| compound | symmetry | experimental value | theory | remark | result |
|---|---|---|---|---|---|
| PbSi4Ge5 | I-4m2 | - | GFN1-xTB (tight binding) | - | second-order elastic constant C33 101.3 GPa; second-order elastic constant C44 37.19 GPa |
| Ge4Si | R-3m | - | PBEsol | - | second-order elastic constant C33 158.9 GPa; second-order elastic constant C44 47.11 GPa; Poisson's ratio (Voigt–Reuss–Hill average) 0.210; empirically predicted hardness H_V 7.932 GPa; longitudinal acoustic velocity (polycrystalline average) 5.479 km s⁻¹; polycrystalline transverse sound velocity 3.318 km s⁻¹ |
| InN3Sc2 | P-3m1 | - | PBEsol | - | second-order elastic constant C33 384.9 GPa; second-order elastic constant C44 102.3 GPa |
| Al3GaH12 | R-3m | - | r²SCAN | - | second-order elastic constant C33 93.18 GPa; second-order elastic constant C44 30.61 GPa; Poisson's ratio (Voigt–Reuss–Hill average) 0.150; longitudinal acoustic velocity (polycrystalline average) 7.511 km s⁻¹; polycrystalline transverse sound velocity 4.818 km s⁻¹; θ_D from elastic constants 697.2 K |
| rutile HfO2 | - | HfO2 (phase not stated): Poisson's ratio 0.2 | PBE | doubtful | second-order elastic constant C33 466.5 GPa; Poisson's ratio (Voigt–Reuss–Hill average) 0.289; longitudinal acoustic velocity (polycrystalline average) 6.196 km s⁻¹ |
| InN2Sc | R-3m | - | PBE | - | second-order elastic constant C33 332.1 GPa; second-order elastic constant C44 76.47 GPa; Poisson's ratio (Voigt–Reuss–Hill average) 0.258; longitudinal acoustic velocity (polycrystalline average) 6.978 km s⁻¹; polycrystalline transverse sound velocity 3.983 km s⁻¹; θ_D from elastic constants 569.8 K |
| WZ InP | - | - | r²SCAN | - | second-order elastic constant C33 136.1 GPa; second-order elastic constant C44 28.63 GPa |
| AlAs3GaIn | P3m1 | - | AM05 | - | second-order elastic constant C33 129.5 GPa; second-order elastic constant C44 31.46 GPa; Poisson's ratio (Voigt–Reuss–Hill average) 0.262; empirically predicted hardness H_V 5.413 GPa; longitudinal acoustic velocity (polycrystalline average) 4.789 km s⁻¹; polycrystalline transverse sound velocity 2.721 km s⁻¹ |